DFT results

compound  symmetry  system  functional  remark  result
(0001)-oriented wurtzite Al0.67Sc0.33N between shorted (110)-oriented molybdenum electrodes  -  8 cation planes thick, ordered alloy with zigzag chains of the rarer cation, bcc Mo strained to fit the film, abrupt single-domain model, with 1/3 N removed for each outermost cation at its top interface, polarized toward the top interface  HSE06 band edges on the r2SCAN+rVV10 line-up  this method missed its lab check  electron Schottky barrier height with polarization pointing away from the interface 1.42 eV; electron Schottky barrier height with polarization pointing toward the interface 1.36 eV; hole injection barrier at the electrode from which the polarization points away 2.81 eV; φ_Bp at the interface where P points from the film into the electrode 2.86 eV
free-standing (100)-cut membrane of rutile-structured GeO2 (P42/mnm) comprising 6 cationic layers  -  2×2 slab, coverage of 3 H2O per 51 Å² on each face  LDA on r2SCAN+rVV10 geometries  not checked against measurements; sensitive to the arrangement of H  abs. face-to-face vacuum-level offset 0.00 eV
Ga interstitial in a-W4N  -  largest interstitial voids as initial sites, relaxed, arithmetic mean over sites  RPBE on r2SCAN geometries  the same calculation in r2SCAN missed its lab check; a learned potential made the glass; the glass settled further at some sites; single hops understate the barrier to diffusion  lowest single-hop migration barrier 1.33 eV; E_sol at the saddle point of the easiest hop, referenced to bulk Ga 2.16 eV
In-Ga-Zn oxide (amorphous, 3:1:1 metal atomic ratio)  -  Ga atom (with a share of the trapped electrons; neighbours O at 1.89, 1.91 and 1.95 Å; nearest metal In at 2.66 Å; 1.62 Å from the defect) at an O vacancy holding one H (charge -1; as H on metal; the missing O was bonded to 3 In and 1 Ga; nearest metals Ga at 1.6 Å, In at 1.8 Å, In at 2.3 Å, In at 2.7 Å and In at 3.4 Å)  DFT (r2SCAN)  a learned potential made the glass; metals trap two of the electrons, and in HSE06 such forms are almost never as stable as charge +1  excess s-electron population in the atomic sphere over that of the same atom in the absence of the defect 0.13
a-GaZnO (Ga:Zn = 1:2)  -  O atom (bonded to 1 Ga and 2 Zn; 2.93 Å from the defect) at interstitial H (charge -1; as a hydroxyl; nearest metals Ga at 2.3 Å, Zn at 2.4 Å, Zn at 2.6 Å, Zn at 2.7 Å and Zn at 3.0 Å)  DFT (r2SCAN)  not checked against measurements; a learned potential made the glass; metals trap two of the electrons, and in HSE06 such forms are almost never as stable as charge +1; includes a lasting rearrangement of the glass; without the cell's charged background, about 0.2 eV higher per unit of positive charge; with the core hole its sign may differ  O 1s XPS binding energy shift (initial-state approximation) referenced to the mean of all O sites in the defect-free film -0.51 eV; initial-state O 1s core-level binding energy shift relative to the same atom in the defect-free structure 0.28 eV
hydrogen interstitial defect in a-In-Y-O, In/Y = 5/1  -  -  HSE06 (relaxed in HSE06)  a learned potential made the glass; not checked against measurements; the RPA puts such levels lower in energy; some of its traps are shallow in r2SCAN, and may ionise in a larger cell  standard deviation over sites of the Fermi level at which charge states +1 and -1 have equal formation energy 0.20 eV; σ[ε(+1/-1)] over sites, any downhill hops included for each charge state 0.20 eV
amorphous In-Zn oxide (In:Zn = 1:1)  -  O atom (bonded to 2 In and 2 Zn; 3.34 Å from the defect) at an O vacancy (charge +2; the missing O was bonded to 3 In and 1 Zn; nearest metals Zn at 1.8 Å, In at 2.5 Å, In at 2.7 Å, In at 2.7 Å and Zn at 3.0 Å)  DFT (r2SCAN)  not checked against measurements; a learned potential made the glass; includes a lasting rearrangement of the glass; without the cell's charged background, about 0.2 eV higher per unit of positive charge; with the core hole its sign may differ  O 1s XPS binding energy shift (initial-state approximation) referenced to the mean of all O sites in the defect-free film -0.24 eV; initial-state O 1s core-level binding energy shift relative to the same atom in the defect-free structure -0.43 eV
In-Ga-Zn oxide (amorphous, 1:3:6 metal atomic ratio)  -  O atom (neighbours Zn at 1.86 Å (which has 3 O), Ga at 1.86 Å (4 O), Zn at 1.95 Å (4 O); 2.97 Å from the defect) at an O vacancy holding one H (charge +1; as H on metal; the missing O was bonded to 4 Zn; nearest metals Zn at 1.8 Å, Zn at 2.1 Å, Zn at 2.7 Å, Zn at 2.8 Å and Ga at 3.5 Å)  LAK ΔSCF on r2SCAN geometries  not checked against measurements; a learned potential made the glass; without the cell's charged background, about 0.2 eV higher per unit of positive charge  XPS chemical shift ΔE_b of the O 1s level relative to its mean in the defect-free film 0.23 eV
TiSi2  Cmcm  dissolved Mg, rich limits set by the pure elements or spontaneous vacancies, ignoring other compounds  optB86b-vdW on r2SCAN geometries  the same calculation in r2SCAN missed its lab check  activation energy for Si-vacancy-mediated diffusion at equilibrium under Ti-rich conditions, referenced to the most stable site 0.60 eV; equilibrium activation energy Q for diffusion via Si vacancies in the Si-rich limit, measured from its lowest-energy site 1.44 eV
clean In0.5Ga0.5As(110)  -  etch step *InCl + HCl(g) → *InCl-Cl + H (on 1 As) (HCl splitting its H-Cl bond; once the site has reacted with 1 HCl), simulation cell of 1.46 nm²  rev-vdW-DF2//r2SCAN+rVV10  not checked against measurements; a higher saddle may lie on the way; the alloy is an ordered stand-in; the saddle covers only a later part of the step  activation energy from the adsorbed state 0.20 eV; transition state energy E_TS referenced to the free reactants -0.39 eV
clean GaP(110) surface  -  reaction Mg(C5H5)2(g) → MgC5H5* + C5H5* (dissociative adsorption; MgC5H5 goes to the Ga atom and C5H5 to the P atom) at two top atoms that face each other across a trough (bare Ga and bare P), A = 1.25 nm² per surface cell  rev-vdW-DF2//r2SCAN+rVV10  r2SCAN+rVV10 missed its lab check on barriers; the saddle covers only part of the step  activation energy from the adsorbed state 0.96 eV; relative energy of the transition state (zero = separated reactants) 0.01 eV; reverse barrier (from the adsorbed state) 0.28 eV; E_a,overall (largest energy increase from any state to a later one) 0.96 eV
the gas-phase protolysis TaH3Br2 + H2 → TaH4Br + HBr  -  -  PW6B95-D3(BJ)//ωB97X-D3(BJ)  the same calculation in ωB97M-V missed its lab check on transition metals' reaction enthalpies  molar reaction enthalpy Δ_rH at T = 298 K 197.6 kJ/mol
substitutional P_Al at the coincidence boundary between Al3Sc (111) and N-terminated wz-AlN (000-1)  -  area per solute 1.16 nm², supercell with 4:13 surface cells, rotation angle 13.9°, in-plane strains in AlN of 3.2% and 3.2%  DFT (PBEsol)  the same calculation in r2SCAN missed its lab check; an idealized interface, with no sites tried inside the AlN; the fracture surfaces are metastable; the conductor would break within itself first  free-surface minus interface segregation energy per solute atom (Rice-Wang, negative = embrittling), with the solute on the Al3Sc fracture surface -0.98 eV
gas-phase dissociative ionization e⁻ + Zn(NMe2)2 → Zn(NMe2) + NMe2⁺ (rearranged) + 2 e⁻  -  -  PBE0-D3(BJ)//ωB97X-D3(BJ)  not checked against measurements  reaction threshold energy from thermochemistry at 0 K 8.70 eV
ZnO (wurtzite), Li content 4.17% and Y content 4.17% of cation sites  -  unstressed, one Zn44Li2Y2O48 SQS, uniform polarity inversion across the flat-layer hexagonal state  HSE06 on r2SCAN+rVV10 geometries  not checked against measurements  polarization switching barrier 106.5 meV per formula unit
alpha-cristobalite SiO2 (101) surface carrying 4.9 × 10¹⁴ single silanols/cm²  -  band of the bend of OH bonded to Si (the highest in wavenumber of 3 such; one mode per cell) at the reacting site before the step O-Ru(C5H5)(CO)2* + H2O → O-Ru(OH)(CO)2* + CpH (earlier: RuCpEt(CO)2 binds at O-H and loses Et as C2H6), in-plane cell area of 1.6 nm²  r2SCAN+rVV10  -  weight of the assigned motion in the band 76 %
single sheet of AlSe in the GaSe structure type on a polar single sheet of Ga2Se3 in the α-In2Se3 structure type  -  1×1 on 1×1 cells, the polar layer strained to fit, as the polar layer's dipole switches from away from GaSe-type AlSe to toward it  HSE06 on r2SCAN+rVV10 geometries  not checked against measurements  change in the conduction band offset (GaSe-type AlSe's edge minus the polar layer's) -1.401 eV; change in the mean electrostatic potential at GaSe-type AlSe's atoms relative to the polar layer's 1.309 V
SiF3* dissociation to SiF2* + F* over Si-terminated HfSi(210) (lattice constants b < c < a)  -  -  r2SCAN+rVV10//rev-vdW-DF2  the same calculation in rev-vdW-DF2 missed its lab check  E_TS − E_IS, with the adsorbed reactant as initial state 0.38 eV
zinc-blende GaAs  F-43m  Si on As's site next to a vacancy of As, net spin 1 μB at charge +1 and 0 μB at charge 0  DFT (r2SCAN)  one charge is never the lowest (negative U); one charge would lose its carrier to a band; such energies were too low in their lab check  vertical transition energy for radiative electron capture, initial charge state +1 0.46 eV; vertical photoionisation energy for hole release from charge state +1 0.50 eV
ordered Hf0.5Zr0.5O2  #2  Br_O center, chemically ordered alloy, 2i lattice site, neighbour shell of 1 Hf, 2 Zr and 1 O with mean radius 2.20 Å  DFT (r2SCAN)  -  number of unpaired electrons in the +3 charge state 0.0
hydrogen interstitial defect in a-In-Sn-O, In/Sn = 5/1  -  site average  HISS  a learned potential made the glass; not checked against measurements; leaves out levels buried in the valence band, so may be too shallow; some of its traps are shallow in r2SCAN, and may ionise in a larger cell  occupied KS defect state energy referenced to the conduction-band minimum in the -1 charge state, as OH beside two trapped electrons -1.24 eV
a-InZnO (In:Zn = 2:1)  -  O atom (bonded to 3 In and 1 Zn; 3.42 Å from the defect) at an O vacancy (charge +2; the missing O was bonded to 3 In; nearest metals In at 2.1 Å, In at 2.5 Å, In at 2.8 Å, Zn at 3.0 Å and Zn at 3.3 Å)  DFT (r2SCAN)  such values missed their lab check; a learned potential made the glass; includes a lasting rearrangement of the glass; the sign means little, as η is near 1  NQCC C_Q for ¹⁷O 3.23 MHz; EFG asymmetry parameter η 0.94
Ti2CN  I41/amd  Ta migration by the interstitial mechanism, an ordered alloy  DFT (r2SCAN)  -  q_Bader(Ta) at the transition state 1.52 e; transition-state tantalum magnetic moment 0 μB; relaxation volume at the saddle point 29.2 Å^3; nearest tantalum-nitrogen distance at the transition state 1.92 Å; nearest tantalum-titanium distance at the transition state 2.28 Å; nearest tantalum-carbon distance at the transition state 2.46 Å
antipolar o-Hf0.5Zr0.5O2 (Pbca) with 6.25% of cation sites occupied by Al and 3.12% by W  -  fully relaxed Zr15Hf14Al2WO64 supercell, one special quasi-random structure  HSE06 on r2SCAN+rVV10 geometries  not checked against measurements  energy of the highest filled state with respect to the polar Pca2_1 phase's, with the anions as the alignment reference -0.10 eV; conduction band edge relative to that of the polar Pca21 phase, with levels aligned at the anions -0.04 eV
grain-boundary diffusion of Nb along the Σ11 (113)[1-10] symmetric tilt boundary of fcc Rh  -  -  DFT (PBEsol)  the same calculation in r2SCAN missed its lab check  activation energy for migration of the Nb–vacancy pair on Rh sites along [1-10] 1.04 eV; activation energy for migration of the Nb–vacancy pair on Rh sites along [33-2] 2.07 eV
amorphous In-Ga-Zn oxide (In:Ga:Zn = 2:3:1)  -  O atom (bonded to 1 In, 1 Ga and 2 Zn; 2.96 Å from the defect) at an O vacancy holding one H (charge +1; as H on metal; the missing O was bonded to 2 Ga and 1 Zn; nearest metals Ga at 1.7 Å, Ga at 1.7 Å, Zn at 2.6 Å, Ga at 3.5 Å and Zn at 3.5 Å)  DFT (r2SCAN)  not checked against measurements; a learned potential made the glass; includes a lasting rearrangement of the glass; without the cell's charged background, about 0.2 eV higher per unit of positive charge; with the core hole its sign may differ  O 1s XPS binding energy shift (initial-state approximation) referenced to the mean of all O sites in the defect-free film 0.96 eV; initial-state O 1s core-level binding energy shift relative to the same atom in the defect-free structure 0.45 eV
isolated Sb adatom at a close-packed step edge of W(110)  -  -  transition-state theory on PBEsol with r2SCAN+rVV10's prefactor  the same calculation in r2SCAN+rVV10 missed its lab check on barriers  k_hop,down per path (T = 25 °C) 0.022 s⁻¹; k_hop,down per path (T = 100 °C) 14 s⁻¹; k_hop,down per path (T = 250 °C) 21000 s⁻¹; k_hop,down per path (T = 400 °C) 1.2e+06 s⁻¹
decomposition of chemisorbed or physisorbed HfH(NH2)Cl to surface-bound HfH(NH2) and Cl on Hf/N-terminated HfN(100)  -  -  r2SCAN+rVV10//rev-vdW-DF2  this method puts whole depositions too far uphill  ΔE_rxn (species adsorbed separately) 0.35 eV
antipolar ZrO2 (Pbca, No. 61) with 3.12% N occupancy of the anion positions and 1.56% of the O positions unoccupied to compensate  -  epitaxially matched to polar-phase (001) at -2% in-plane biaxial strain, oriented to minimize its own energy, Zr32O61N2 cell  DFT-LDA  not checked against measurements  energy relative to the polar orthorhombic Pca2_1 film -42.2 meV per formula unit
GaN  -  Pd_Ga center, charge +1, spin 1, about C3v symmetry, nucleus: Ga with 4 N at 1.93 to 1.94 Å, 3.24 Å from the atom with the most spin, mean of 6 alike  hybrid DFT (HSE06)  the isotropic part lacks core polarization  gallium-69 contact hyperfine constant -15.2 MHz; anisotropic part (A∥ − a_iso)/2 of the ⁶⁹Ga hyperfine interaction 1.26 MHz
zinc blende AlN co-doped with 16.7% Zn and 16.7% Ge on the cation sites  -  fully relaxed Al32Zn8Ge8N48 supercell, one special quasi-random structure  DFT (r2SCAN)  not checked against measurements  a-axis length 4.415 Å
InGaZnO4  P2/m  Re on Ga's site, Ga and Zn ordered in rows, charge +2, spin 1, about Cs symmetry, nucleus: O with 1 Re at 1.81 Å and 2 Zn at 2.08 Å, 1.81 Å from the atom with the most spin  r2SCAN on HSE06 geometries  -  nuclear quadrupole coupling constant of ¹⁷O 5.68 MHz; atomic spin population (Voronoi partitioning) 0.112 electrons